tetragonal NbVAu₂ (P4/mmm) | DFT (r2SCAN) | length of lattice vector a: 3.950 Å | c-axis length: 4.182 Å | theoretical density: 13.69 g/cm3 | average nearest-neighbor distance: 2.793 Å | shortest V–neighbor distance in the first coordination shell: 2.793 Å | maximum distance from V to its first-shell neighbors: 2.876 Å